Relaxed structures from a DFT study of interstitial H in amorphous In-Ti oxide (In:Ti = 5:1)

They can include metastable forms and reference structures, such as a clean host or a free molecule. Learned potentials proposed many of the starting structures, and made any amorphous part.

A periodic cell (HIn50O95Ti10, charge +1), relaxed in r2SCAN:
156
Lattice="12.5954 0 0 0 12.5954 0 0 0 12.5954" pbc="T T T"
O 9.929 0.15 0.185
In 4.484 11.014 0.166
In 1.305 9.381 0.265
In 10.059 10.563 0.279
In 7.737 0.122 0.404
O 5.622 0.3 0.521
O 12.481 1.04 0.503
In 1.533 2.305 0.504
O 7.774 7.364 0.499
O 2.244 11.321 0.529
In 4.564 7.244 0.643
O 0.699 7.406 0.63
In 11.056 7.437 0.603
O 7.989 10.643 0.598
O 3.574 2.198 0.657
O 7.915 3.192 0.909
O 10.448 5.418 0.852
In 7.875 5.323 1.031
In 4.923 3.602 1.342
O 5.685 5.514 1.545
O 2.865 8.518 1.649
O 9.912 8.734 1.783
In 7.665 8.979 1.793
In 11.167 0.642 2.046
In 11.534 4.241 2.211
O 0.612 5.612 2.207
O 4.792 10.961 2.221
O 5.734 8.117 2.265
O 0.838 3.14 2.393
O 0.588 9.646 2.355
O 7.822 0.544 2.531
Ti 1.296 7.47 2.544
O 10.486 11.278 2.457
In 5.224 0.431 2.609
In 1.76 11.478 2.564
O 10.38 2.463 2.707
O 2.925 6.337 2.833
In 8.041 2.666 2.891
O 5.863 2.535 2.973
O 3.421 3.578 2.981
Ti 2.047 4.753 3.033
O 7.872 5.161 3.103
O 3.031 0.499 3.157
In 4.159 9.282 3.217
O 0.27 0.207 3.376
In 11.234 9.418 3.366
In 6.113 6.449 3.534
O 12.157 7.492 3.477
O 7.717 9.896 3.669
In 8.834 11.727 3.677
In 1.6 1.877 3.873
O 10.977 4.675 4.193
O 2.699 10.602 4.282
O 1.954 8.016 4.376
O 5.382 0.293 4.683
In 4.771 3.175 4.705
O 7.677 7.353 4.728
O 10.533 0.457 4.821
O 1.652 5.047 4.813
O 5.012 5.278 4.819
O 8.5 3.195 4.88
In 8.899 5.442 4.858
O 4.725 8.201 4.875
In 10.656 2.657 4.978
O 12.399 10.563 4.98
In 3.354 6.506 5.147
O 9.946 9.304 5.073
In 12.16 6.194 5.228
Ti 8.066 9.006 5.339
Ti 1.413 9.523 5.277
Ti 12.317 12.394 5.313
In 3.402 12.52 5.337
O 3.007 2.246 5.424
O 0.106 2.3 5.375
O 8.363 11.614 5.629
O 10.243 6.416 6.046
O 1.415 12.589 5.994
In 6.425 11.981 6.237
O 0.029 8.192 6.261
In 1.473 3.578 6.511
O 6.617 9.816 6.509
O 5.607 2.855 6.586
O 2.282 9.708 6.771
In 9.567 0.157 6.942
In 7.672 2.971 6.919
O 7.775 5.17 6.863
In 4.606 9.015 6.881
O 4.467 11.599 6.906
O 9.852 2.365 6.967
O 0.118 5.13 6.981
O 3.385 7.252 7.047
In 10.791 9.135 7.044
H 0.52 7.914 7.093
O 8.683 8.36 7.207
O 11.693 12.439 7.152
O 7.514 0.843 7.364
O 3.069 4.681 7.411
In 9.39 6.365 7.919
O 9.606 10.756 7.942
O 2.05 2.253 8.103
Ti 6.56 5.992 8.129
O 5.857 7.656 8.116
In 0.757 0.613 8.153
In 4.272 3.071 8.182
Ti 2.665 6.276 8.424
O 1.219 7.545 8.546
In 7.734 9.745 8.496
O 10.938 7.595 8.595
In 12.31 5.971 8.844
In 1.68 9.632 8.807
O 12.045 9.997 8.751
O 5.581 4.728 8.905
O 4.03 9.632 8.899
O 2.102 11.809 8.924
In 10.182 2.702 8.995
O 6.669 11.543 9.015
In 4.34 11.743 8.982
O 7.924 2.68 9.132
O 10.463 4.851 9.114
O 5.263 1.263 9.235
O 9.824 0.473 9.265
Ti 7.082 0.785 9.285
O 7.852 6.358 9.349
Ti 10.756 11.431 9.417
O 12.202 2.107 9.451
O 1.463 5.152 9.685
O 3.678 6.708 9.816
In 1.438 3.077 10.039
O 3.58 3.305 10.186
In 5.077 8.321 10.166
O 7.258 8.792 10.323
In 11.271 8.652 10.374
O 12.2 12.15 10.432
O 9.929 10.43 10.653
In 4.659 5.009 10.867
O 1.58 9.799 10.873
O 12.044 6.476 11.034
O 4.002 12.086 11.015
O 7.468 0.976 11.095
In 1.697 11.926 11.067
O 1.986 1.37 11.2
O 10.032 2.935 11.177
Ti 7.819 7.23 11.175
In 7.767 3.099 11.334
In 10.376 5.082 11.28
O 9.697 7.482 11.344
In 11.26 1.206 11.386
In 4.354 1.611 11.38
O 5.871 6.681 11.398
O 8.267 5.166 11.551
O 5.684 3.364 11.855
In 1.321 5.803 11.851
O 0.628 3.836 11.996
O 4.625 9.07 12.078
O 11.715 9.352 12.34
O 3.314 5.664 12.46

A periodic cell (HIn50O95Ti10, charge +1), relaxed in HSE06:
156
Lattice="12.5954 0 0 0 12.5954 0 0 0 12.5954" pbc="T T T"
In 4.441 10.995 0.146
O 9.947 0.123 0.183
In 1.28 9.379 0.255
In 10.077 10.556 0.277
In 7.738 0.08 0.402
O 5.638 0.236 0.549
O 12.454 1.126 0.532
In 1.562 2.307 0.524
O 7.768 7.367 0.478
O 2.193 11.323 0.522
In 4.566 7.254 0.635
O 0.684 7.404 0.637
In 11.058 7.42 0.589
O 8.02 10.618 0.614
O 3.607 2.175 0.668
O 10.496 5.401 0.839
O 7.866 3.225 0.941
In 7.847 5.339 1.035
In 4.984 3.578 1.339
O 5.679 5.519 1.533
O 2.85 8.511 1.636
O 9.933 8.712 1.778
In 7.688 8.957 1.794
In 11.142 0.635 2.044
In 11.555 4.247 2.232
O 0.627 5.612 2.221
O 4.645 10.963 2.198
O 5.732 8.126 2.263
O 0.574 9.642 2.341
O 0.88 3.148 2.421
O 7.942 0.543 2.494
Ti 1.294 7.465 2.54
O 10.491 11.264 2.474
In 5.107 0.43 2.578
In 1.749 11.466 2.564
O 10.405 2.468 2.718
O 2.897 6.359 2.837
In 8.049 2.624 2.889
O 3.485 3.662 2.927
O 5.864 2.494 2.991
Ti 2.064 4.748 3.036
O 7.872 5.249 3.104
O 2.975 0.517 3.156
In 4.122 9.274 3.208
O 0.243 0.191 3.38
In 11.235 9.396 3.366
In 6.113 6.47 3.53
O 12.17 7.487 3.498
O 7.735 9.861 3.676
In 8.824 11.688 3.668
In 1.537 1.855 3.921
O 10.971 4.679 4.197
O 2.669 10.61 4.292
O 1.948 8.038 4.372
O 5.362 0.176 4.616
In 4.761 3.221 4.688
O 10.562 0.464 4.846
O 1.695 5.04 4.808
O 5.007 5.31 4.804
O 7.652 7.363 4.785
O 8.498 3.201 4.861
In 8.885 5.427 4.863
O 4.708 8.224 4.869
In 10.655 2.66 4.982
O 12.402 10.548 4.991
In 3.343 6.527 5.122
O 9.944 9.293 5.082
In 12.136 6.205 5.232
Ti 1.419 9.521 5.297
Ti 12.294 12.357 5.301
In 3.397 12.522 5.329
O 3.01 2.277 5.382
O 0.099 2.384 5.399
Ti 8.072 8.989 5.363
O 8.359 11.667 5.615
O 1.4 0.047 5.94
O 10.221 6.387 6.052
In 6.417 11.993 6.219
O 0.019 8.208 6.279
In 1.493 3.619 6.508
O 6.615 9.833 6.535
O 5.606 2.861 6.565
O 2.265 9.731 6.785
In 7.668 2.947 6.922
O 7.776 5.141 6.881
In 4.644 8.939 6.89
O 4.475 11.749 6.942
In 9.574 0.157 6.956
O 9.836 2.36 6.969
O 0.164 5.196 6.973
O 3.34 7.25 7.021
H 0.505 7.921 7.101
In 10.786 9.146 7.054
O 11.714 12.43 7.146
O 8.686 8.382 7.223
O 7.502 0.83 7.386
O 3.087 4.685 7.434
In 9.391 6.366 7.922
O 9.621 10.768 7.944
In 0.785 0.632 8.094
O 2.046 2.276 8.088
Ti 6.574 5.941 8.148
O 5.847 7.568 8.085
In 4.285 3.076 8.18
Ti 2.657 6.278 8.415
In 7.759 9.791 8.511
O 1.227 7.554 8.572
O 10.936 7.591 8.588
In 12.313 5.979 8.846
In 1.663 9.636 8.815
O 12.031 9.993 8.782
O 5.606 4.685 8.927
O 4.085 9.63 8.865
O 2.081 11.817 8.924
In 10.192 2.689 8.998
In 4.344 11.739 8.991
O 7.939 2.66 9.144
O 10.48 4.843 9.109
O 6.687 11.559 9.067
O 9.859 0.464 9.254
Ti 7.075 0.792 9.305
O 5.28 1.277 9.264
O 7.869 6.333 9.35
Ti 10.774 11.431 9.441
O 12.214 2.09 9.459
O 1.46 5.153 9.672
O 3.701 6.696 9.768
In 1.441 3.074 10.041
O 3.579 3.301 10.177
In 5.083 8.307 10.153
O 7.26 8.761 10.285
In 11.219 8.638 10.366
O 12.172 12.128 10.503
O 9.915 10.425 10.64
In 4.652 5.006 10.863
O 1.63 9.812 10.878
O 12.037 6.46 11.032
O 3.997 12.096 11.011
O 7.483 0.979 11.117
In 1.683 11.935 11.057
O 1.987 1.371 11.217
O 10.038 2.933 11.175
Ti 7.808 7.215 11.158
In 7.768 3.092 11.349
In 10.364 5.08 11.272
O 9.683 7.455 11.333
In 11.27 1.216 11.404
In 4.332 1.621 11.368
O 5.883 6.672 11.371
O 8.268 5.153 11.567
O 5.678 3.362 11.849
In 1.317 5.811 11.841
O 0.71 3.837 11.999
O 4.647 9.064 12.061
O 11.7 9.33 12.313
O 3.313 5.73 12.406

A periodic cell (In50O95Ti10), relaxed in r2SCAN:
155
Lattice="12.5954 0 0 0 12.5954 0 0 0 12.5954" pbc="T T T"
O 9.919 0.151 0.191
In 4.464 11.007 0.186
In 1.292 9.395 0.255
In 10.046 10.559 0.287
In 7.729 0.124 0.418
O 5.618 0.298 0.543
O 12.465 1.08 0.512
In 1.539 2.314 0.518
O 7.767 7.37 0.513
O 0.708 7.408 0.593
O 7.973 10.645 0.599
O 2.24 11.333 0.552
O 3.584 2.204 0.653
In 4.556 7.234 0.653
In 11.073 7.442 0.676
O 7.894 3.189 0.918
O 10.464 5.419 0.864
In 7.885 5.327 1.038
In 4.972 3.569 1.346
O 5.695 5.501 1.543
O 2.857 8.52 1.634
O 9.883 8.758 1.79
In 7.631 8.991 1.804
In 11.155 0.657 2.051
In 11.573 4.262 2.228
O 0.676 5.597 2.152
O 4.819 10.932 2.233
O 5.71 8.108 2.281
O 0.569 9.64 2.327
O 0.869 3.139 2.414
O 7.854 0.543 2.541
Ti 1.323 7.458 2.513
O 10.493 11.285 2.456
In 5.216 0.409 2.629
In 1.732 11.45 2.599
O 10.388 2.491 2.71
O 2.976 6.336 2.809
In 8.061 2.662 2.901
O 5.885 2.509 2.997
O 3.467 3.575 2.967
Ti 2.099 4.755 3.017
O 7.87 5.15 3.107
O 3.034 0.478 3.169
In 4.118 9.273 3.243
O 12.107 7.452 3.333
O 0.273 0.245 3.359
In 11.24 9.412 3.373
In 6.098 6.44 3.538
O 7.676 9.914 3.679
In 8.848 11.711 3.69
In 1.624 1.875 3.903
O 11 4.707 4.199
O 2.667 10.548 4.282
O 1.917 7.963 4.353
O 5.362 0.258 4.699
In 4.778 3.17 4.715
O 7.678 7.353 4.708
O 10.536 0.48 4.811
O 1.676 5.056 4.786
O 5.014 5.276 4.839
O 8.516 3.204 4.891
In 8.907 5.449 4.853
O 4.711 8.188 4.898
O 12.415 10.628 4.911
In 10.671 2.684 4.986
O 9.913 9.348 5.05
In 12.167 6.286 5.226
In 3.345 6.494 5.189
Ti 8.056 9.005 5.336
In 3.384 12.391 5.312
Ti 12.313 12.416 5.284
O 0.11 2.332 5.387
O 3.011 2.288 5.434
Ti 1.273 9.384 5.372
O 8.365 11.649 5.639
O 1.424 0.052 5.97
O 10.235 6.421 6.048
O 12.512 8.279 6.078
In 6.427 11.983 6.255
In 1.49 3.622 6.499
O 6.62 9.817 6.516
O 5.622 2.851 6.593
O 2.243 9.762 6.785
In 7.683 2.973 6.931
O 7.777 5.17 6.866
In 4.583 9.031 6.889
O 4.472 11.565 6.919
In 9.584 0.156 6.96
O 9.861 2.367 6.975
O 0.139 5.18 6.952
In 10.81 9.116 7.03
O 3.308 7.307 7.063
O 11.708 12.437 7.138
O 8.682 8.355 7.196
O 7.518 0.847 7.378
O 3.091 4.721 7.392
In 9.392 6.36 7.922
O 9.623 10.745 7.939
In 0.791 0.63 8.09
O 2.059 2.284 8.096
Ti 6.563 5.984 8.135
O 5.84 7.633 8.098
In 4.261 3.088 8.169
Ti 2.656 6.31 8.466
In 7.754 9.747 8.494
O 10.925 7.606 8.598
In 12.333 6.019 8.806
O 1.27 7.545 8.794
In 1.643 9.619 8.798
O 12.036 9.997 8.785
O 5.606 4.702 8.914
O 4.04 9.631 8.914
O 2.094 11.828 8.928
In 10.201 2.703 9
O 6.681 11.541 9.019
In 4.329 11.736 8.994
O 7.94 2.678 9.143
O 10.486 4.853 9.103
O 5.262 1.252 9.234
O 9.834 0.464 9.265
Ti 7.08 0.78 9.291
O 12.213 2.075 9.449
O 7.857 6.358 9.354
Ti 10.763 11.41 9.443
O 1.464 5.121 9.663
O 3.733 6.686 9.824
In 1.435 3.065 10.043
O 3.587 3.298 10.184
In 5.089 8.32 10.174
O 7.264 8.787 10.316
In 11.27 8.624 10.394
O 12.171 12.117 10.504
O 9.906 10.407 10.659
In 4.675 4.997 10.873
O 1.603 9.828 10.878
O 12.047 6.47 11.009
O 4.007 12.085 11.027
O 7.467 0.975 11.105
In 1.687 11.936 11.069
O 1.989 1.371 11.214
O 10.044 2.946 11.179
Ti 7.821 7.228 11.185
In 7.783 3.097 11.336
In 10.389 5.106 11.275
In 11.255 1.206 11.393
In 4.352 1.609 11.377
O 5.891 6.672 11.408
O 9.7 7.462 11.368
O 8.278 5.163 11.56
In 1.325 5.809 11.821
O 5.697 3.352 11.851
O 0.642 3.839 11.995
O 4.645 9.065 12.09
O 3.317 5.67 12.443
O 11.701 9.344 12.352

A periodic cell (In50O95Ti10), relaxed in HSE06:
155
Lattice="12.5954 0 0 0 12.5954 0 0 0 12.5954" pbc="T T T"
O 9.941 0.129 0.184
In 1.264 9.397 0.244
In 4.429 10.996 0.174
In 10.065 10.556 0.284
In 7.733 0.091 0.419
O 12.446 1.163 0.55
O 7.766 7.366 0.493
O 2.2 11.339 0.544
O 5.639 0.237 0.589
In 1.576 2.317 0.562
In 4.562 7.239 0.641
O 0.691 7.411 0.599
O 8.007 10.626 0.623
O 3.625 2.167 0.676
In 11.073 7.42 0.652
O 7.811 3.208 0.947
O 10.502 5.398 0.858
In 7.871 5.335 1.037
In 5.057 3.534 1.333
O 5.703 5.501 1.522
O 2.836 8.508 1.611
O 9.903 8.732 1.778
In 7.654 8.965 1.799
In 11.128 0.655 2.053
O 0.709 5.577 2.138
O 4.684 10.933 2.221
In 11.604 4.262 2.251
O 5.708 8.106 2.278
O 0.543 9.652 2.3
O 7.986 0.551 2.503
O 0.928 3.131 2.479
Ti 1.324 7.439 2.505
O 10.497 11.271 2.466
In 5.092 0.41 2.616
In 1.7 11.45 2.584
O 10.409 2.5 2.718
O 2.94 6.363 2.818
In 8.068 2.63 2.905
O 3.562 3.709 2.891
O 5.883 2.46 3.033
Ti 2.115 4.743 3.04
O 7.872 5.192 3.105
O 2.981 0.48 3.206
In 4.077 9.251 3.218
O 12.125 7.438 3.342
O 0.241 0.23 3.361
In 11.239 9.384 3.36
In 6.104 6.439 3.514
O 7.689 9.872 3.681
In 8.832 11.662 3.664
In 1.569 1.831 4.008
O 10.998 4.707 4.201
O 1.898 7.982 4.348
O 2.61 10.514 4.258
O 5.317 0.118 4.659
In 4.767 3.249 4.696
O 7.659 7.34 4.741
O 10.583 0.488 4.829
O 1.683 5.112 4.787
O 5.009 5.34 4.84
O 8.517 3.205 4.881
In 8.897 5.426 4.855
O 4.686 8.25 4.904
O 12.4 10.616 4.92
In 10.67 2.688 4.995
O 9.904 9.33 5.045
In 12.149 6.292 5.231
In 3.334 6.549 5.175
Ti 8.068 8.966 5.347
In 3.374 12.226 5.295
Ti 12.289 12.386 5.273
O 0.087 2.405 5.445
O 2.975 2.485 5.393
Ti 1.24 9.367 5.387
O 8.373 11.746 5.604
O 1.447 0.134 5.881
O 10.216 6.386 6.05
O 12.481 8.28 6.085
In 6.433 11.98 6.234
In 1.5 3.698 6.5
O 6.668 9.826 6.527
O 5.613 2.863 6.57
O 2.158 9.82 6.795
In 7.672 2.947 6.94
O 7.778 5.139 6.887
In 4.637 9 6.904
O 4.494 11.55 6.934
In 9.598 0.16 6.974
O 9.839 2.356 6.981
O 0.16 5.242 6.965
O 3.264 7.351 7.05
In 10.798 9.114 7.036
O 11.754 12.435 7.126
O 8.697 8.358 7.208
O 7.493 0.83 7.4
O 3.101 4.762 7.431
In 9.403 6.341 7.925
O 9.645 10.755 7.927
In 0.835 0.668 8.022
O 2.058 2.328 8.085
Ti 6.576 5.951 8.146
O 5.843 7.574 8.062
In 4.259 3.111 8.152
Ti 2.658 6.337 8.463
In 7.79 9.775 8.502
O 10.925 7.594 8.598
In 12.342 6.028 8.83
O 1.276 7.558 8.831
In 1.62 9.628 8.81
O 12.021 9.992 8.818
O 5.624 4.678 8.921
O 4.077 9.624 8.899
O 2.089 11.857 8.922
In 10.212 2.686 9.005
In 4.33 11.725 9
O 10.501 4.838 9.107
O 6.699 11.541 9.06
O 9.877 0.452 9.238
O 5.261 1.241 9.239
O 7.945 2.648 9.154
Ti 7.059 0.775 9.304
O 7.873 6.336 9.351
O 12.229 2.069 9.466
Ti 10.787 11.41 9.463
O 1.47 5.136 9.674
O 3.766 6.688 9.781
In 1.442 3.072 10.053
O 3.591 3.295 10.168
In 5.1 8.316 10.169
O 7.272 8.757 10.282
In 11.213 8.613 10.386
O 9.894 10.41 10.642
O 12.151 12.104 10.564
In 4.667 4.999 10.861
O 1.644 9.856 10.882
O 12.032 6.445 11.026
O 4.009 12.096 11.028
O 7.467 0.969 11.12
In 1.681 11.954 11.058
O 1.993 1.381 11.241
O 10.044 2.933 11.18
Ti 7.812 7.21 11.165
In 7.776 3.083 11.342
In 10.378 5.09 11.273
In 11.28 1.22 11.416
In 4.321 1.62 11.362
O 5.906 6.664 11.381
O 9.681 7.438 11.355
O 8.281 5.141 11.573
O 5.685 3.346 11.829
In 1.32 5.813 11.832
O 0.725 3.835 12.015
O 4.676 9.065 12.083
O 11.683 9.323 12.32
O 3.323 5.734 12.389

A periodic cell (HIn50O95Ti10, charge +1), relaxed in r2SCAN:
156
Lattice="12.5954 0 0 0 12.5954 0 0 0 12.5954" pbc="T T T"
O 9.93 0.154 0.193
In 4.472 10.999 0.176
In 1.287 9.402 0.259
In 10.05 10.568 0.282
In 7.733 0.127 0.42
O 5.62 0.301 0.534
O 12.482 1.059 0.525
In 1.55 2.304 0.534
O 7.746 7.376 0.493
O 2.235 11.333 0.548
O 0.685 7.428 0.604
In 11.052 7.445 0.621
O 7.979 10.647 0.596
O 3.594 2.2 0.68
In 4.562 7.244 0.654
O 7.877 3.2 0.924
O 10.444 5.422 0.87
In 7.891 5.337 1.042
In 4.988 3.58 1.349
O 5.701 5.515 1.545
O 2.852 8.527 1.634
O 9.891 8.743 1.778
In 7.638 8.99 1.794
In 11.153 0.65 2.056
O 0.67 5.591 2.121
In 11.562 4.269 2.238
O 4.801 10.946 2.222
O 5.713 8.118 2.284
O 0.559 9.647 2.33
O 0.866 3.134 2.424
O 7.866 0.551 2.534
Ti 1.308 7.463 2.517
O 10.488 11.277 2.461
In 5.188 0.427 2.614
In 1.73 11.456 2.593
O 10.395 2.489 2.716
O 2.947 6.341 2.815
In 8.061 2.664 2.902
O 5.884 2.513 3.003
O 3.478 3.61 2.966
Ti 2.08 4.739 3.016
O 7.894 5.171 3.111
O 3.016 0.488 3.165
In 4.12 9.289 3.235
O 0.255 0.222 3.386
O 12.143 7.456 3.402
In 11.232 9.402 3.361
In 6.131 6.448 3.538
O 7.699 9.893 3.676
In 8.835 11.711 3.681
In 1.595 1.859 3.914
O 11.021 4.702 4.219
O 1.938 8.005 4.343
O 2.663 10.569 4.29
O 5.362 0.237 4.679
In 4.781 3.186 4.716
O 7.689 7.351 4.741
O 10.533 0.467 4.833
O 1.674 5.048 4.789
O 5.03 5.29 4.837
O 8.524 3.208 4.886
In 8.928 5.453 4.866
O 4.72 8.214 4.895
In 10.67 2.674 4.987
O 12.4 10.588 4.957
In 3.361 6.521 5.104
O 9.939 9.299 5.061
In 12.197 6.266 5.257
Ti 8.066 9.011 5.347
In 3.388 12.419 5.323
Ti 12.309 12.39 5.309
O 0.108 2.341 5.408
O 3.013 2.28 5.423
Ti 1.312 9.417 5.362
O 8.367 11.599 5.635
O 1.416 0.044 5.981
O 10.273 6.382 6.088
O 0.017 8.234 6.202
In 6.427 11.973 6.24
In 1.517 3.596 6.492
O 6.618 9.808 6.539
O 5.63 2.838 6.586
O 2.272 9.763 6.791
In 9.578 0.149 6.94
In 7.692 2.964 6.919
O 7.779 5.162 6.866
In 4.58 9.008 6.889
O 4.476 11.599 6.93
O 9.863 2.363 6.976
O 0.293 5.247 7.013
O 3.251 7.269 7.008
In 10.829 9.108 7.028
O 8.698 8.361 7.212
O 11.706 12.435 7.163
O 7.524 0.834 7.367
O 3.163 4.655 7.413
H 0.82 7.786 7.6
In 9.37 6.379 7.934
O 9.641 10.745 7.93
In 0.773 0.655 8.115
O 2.061 2.291 8.108
Ti 6.548 5.956 8.127
O 5.79 7.59 8.081
In 4.313 3.019 8.203
Ti 2.679 6.19 8.367
O 1.165 7.6 8.525
In 7.767 9.764 8.5
O 10.946 7.581 8.607
In 1.682 9.736 8.813
O 12.056 9.999 8.775
O 5.61 4.677 8.93
In 12.27 5.925 8.875
O 4.025 9.635 8.905
O 2.113 11.876 8.941
In 10.18 2.682 9.008
O 6.692 11.544 9.038
In 4.365 11.748 9.002
O 7.932 2.674 9.14
O 10.44 4.835 9.116
O 9.808 0.465 9.26
Ti 7.113 0.779 9.296
O 5.28 1.253 9.251
O 7.832 6.357 9.35
Ti 10.764 11.433 9.423
O 12.21 2.109 9.459
O 1.462 5.177 9.678
O 3.672 6.677 9.745
In 1.446 3.084 10.053
O 3.581 3.296 10.192
In 5.063 8.303 10.154
O 7.241 8.783 10.299
In 11.239 8.652 10.375
O 12.184 12.144 10.473
O 9.906 10.429 10.641
In 4.652 5.001 10.867
O 1.609 9.824 10.875
O 12.033 6.45 11.038
O 4.005 12.084 11.029
O 7.48 0.977 11.109
In 1.692 11.953 11.089
O 1.995 1.384 11.226
O 10.031 2.935 11.192
Ti 7.802 7.233 11.172
In 7.763 3.101 11.341
In 10.361 5.081 11.296
O 9.684 7.472 11.347
In 11.271 1.216 11.41
In 4.358 1.604 11.402
O 5.856 6.676 11.382
O 8.258 5.166 11.559
O 5.684 3.358 11.852
In 1.306 5.798 11.889
O 0.646 3.825 11.999
O 4.63 9.06 12.072
O 11.698 9.355 12.328
O 3.313 5.691 12.435

A periodic cell (HIn50O95Ti10, charge +1), relaxed in HSE06:
156
Lattice="12.5954 0 0 0 12.5954 0 0 0 12.5954" pbc="T T T"
O 9.948 0.129 0.186
In 1.262 9.399 0.249
In 4.436 10.987 0.162
In 10.069 10.563 0.281
In 7.734 0.089 0.417
O 7.746 7.376 0.474
O 2.19 11.335 0.54
O 5.636 0.245 0.568
O 12.457 1.142 0.553
In 1.578 2.307 0.564
In 4.564 7.251 0.645
O 0.671 7.423 0.61
In 11.051 7.426 0.608
O 8.011 10.626 0.615
O 3.627 2.169 0.7
O 10.485 5.404 0.861
O 7.817 3.224 0.955
In 7.872 5.347 1.043
In 5.05 3.555 1.346
O 5.702 5.517 1.529
O 2.834 8.516 1.619
O 9.91 8.722 1.771
In 7.66 8.967 1.792
In 11.128 0.648 2.055
O 0.688 5.581 2.128
O 4.671 10.948 2.206
In 11.583 4.27 2.26
O 5.712 8.12 2.281
O 0.54 9.65 2.31
O 7.988 0.554 2.498
O 0.911 3.133 2.468
Ti 1.306 7.451 2.512
O 10.492 11.266 2.473
In 5.076 0.427 2.594
In 1.705 11.45 2.587
O 10.415 2.494 2.727
O 2.916 6.363 2.82
In 8.066 2.629 2.904
O 3.545 3.711 2.907
O 5.88 2.47 3.029
Ti 2.093 4.734 3.031
O 7.897 5.239 3.109
O 2.964 0.492 3.187
In 4.083 9.274 3.219
O 0.227 0.209 3.386
O 12.157 7.449 3.414
In 11.231 9.381 3.356
In 6.132 6.457 3.524
O 7.715 9.858 3.679
In 8.824 11.67 3.664
In 1.544 1.83 3.985
O 11.014 4.706 4.221
O 1.924 8.019 4.34
O 2.622 10.553 4.281
O 5.33 0.12 4.63
In 4.769 3.242 4.701
O 1.693 5.078 4.79
O 5.023 5.333 4.825
O 7.667 7.352 4.782
O 10.57 0.475 4.858
O 8.522 3.214 4.872
In 8.917 5.437 4.868
O 4.695 8.253 4.894
In 10.669 2.679 4.995
O 12.397 10.577 4.965
In 3.351 6.552 5.094
O 9.932 9.289 5.062
In 12.178 6.274 5.262
In 3.378 12.324 5.306
Ti 12.289 12.361 5.297
O 0.094 2.412 5.445
O 2.994 2.397 5.386
Ti 8.074 8.985 5.361
Ti 1.294 9.4 5.378
O 8.367 11.67 5.612
O 1.421 0.108 5.912
O 10.252 6.357 6.088
O 12.592 8.241 6.209
In 6.425 11.98 6.222
In 1.531 3.648 6.49
O 5.627 2.85 6.567
O 6.638 9.82 6.551
O 2.23 9.787 6.799
In 7.685 2.945 6.924
O 7.777 5.14 6.887
In 4.62 8.963 6.9
In 9.588 0.151 6.953
O 9.841 2.356 6.979
O 0.299 5.285 7.011
O 3.236 7.278 7
In 10.822 9.111 7.034
O 4.488 11.655 6.95
O 8.708 8.373 7.225
O 11.741 12.43 7.155
O 7.508 0.821 7.388
O 3.172 4.679 7.444
H 0.821 7.79 7.62
In 9.377 6.373 7.934
O 9.656 10.754 7.927
In 0.804 0.684 8.058
O 2.061 2.32 8.097
Ti 6.562 5.927 8.144
O 5.798 7.539 8.062
In 4.318 3.033 8.194
Ti 2.681 6.206 8.37
O 1.171 7.612 8.536
In 7.79 9.795 8.507
O 10.949 7.571 8.603
In 1.666 9.75 8.82
O 12.044 9.993 8.803
O 5.624 4.66 8.941
In 12.274 5.923 8.881
O 4.063 9.632 8.883
O 2.099 11.89 8.937
In 10.19 2.669 9.011
In 4.37 11.741 9.008
O 10.454 4.823 9.115
O 6.704 11.553 9.075
O 9.854 0.456 9.243
O 7.94 2.65 9.151
Ti 7.094 0.784 9.308
O 5.284 1.258 9.26
O 7.851 6.337 9.351
Ti 10.787 11.431 9.44
O 12.225 2.101 9.47
O 1.467 5.184 9.669
O 3.692 6.679 9.719
In 1.455 3.084 10.059
In 5.072 8.299 10.148
O 3.587 3.293 10.183
O 7.253 8.758 10.27
In 11.19 8.639 10.367
O 12.166 12.129 10.529
O 9.902 10.428 10.627
In 4.649 5.001 10.863
O 1.647 9.842 10.878
O 12.028 6.424 11.038
O 4.006 12.095 11.027
O 7.482 0.975 11.123
In 1.684 11.964 11.079
O 2.002 1.387 11.248
O 10.034 2.928 11.19
Ti 7.794 7.219 11.156
In 10.35 5.074 11.292
O 9.673 7.443 11.336
In 11.282 1.223 11.425
In 4.334 1.615 11.394
In 7.762 3.089 11.353
O 5.872 6.67 11.356
O 8.26 5.148 11.573
O 5.676 3.352 11.843
In 1.306 5.805 11.888
O 0.732 3.826 12.006
O 4.654 9.058 12.062
O 11.682 9.331 12.302
O 3.316 5.751 12.386
